Calculated properties

O at an interstitial site in amorphous InGaZnO4 formed by cooling at 270 K/ps, averaged across sites / DD-PBE0 + transition-state theory with r2SCAN prefactors (remark: a learned potential made the glass; not checked against measurements; it may sooner change its charge at most sites; a lower hop is often missed) / log10(rate/s⁻¹) of O-O bond migration to a new O pair, lowest barrier, q = 0, T = 100 °C: -7.0 / log10(rate/s⁻¹) of O-O bond migration to a new O pair, lowest barrier, q = 0, T = 250 °C: -1.3 / log10(rate/s⁻¹) of O-O bond migration to a new O pair, lowest barrier, q = 0, T = 400 °C: 1.9